{"formula": "hafnium niobium nitride HfNbN2", "sg": "P-3m1, #164", "xc": "SevenNet-0 (machine-learned potential)", "Hill shear modulus [GPa]": 103.1, "Hill-averaged Young's modulus [GPa]": 277.4, "elastic stiffness constant C11 [GPa]": 400.8, "elastic stiffness constant C12 [GPa]": 240.0, "elastic stiffness constant C13 [GPa]": 226.3, "elastic stiffness constant C33 [GPa]": 512.0}
{"formula": "ordered AlAs0.75Sb0.25", "sg": "P3m1, #156", "xc": "SevenNet-l3i5+D3(BJ) (machine-learned potential)", "Hill shear modulus [GPa]": 26.43, "Hill-averaged Young's modulus [GPa]": 69.72, "elastic stiffness constant C11 [GPa]": 100.4, "elastic stiffness constant C12 [GPa]": 46.98, "elastic stiffness constant C13 [GPa]": 42.01, "elastic stiffness constant C33 [GPa]": 115.0}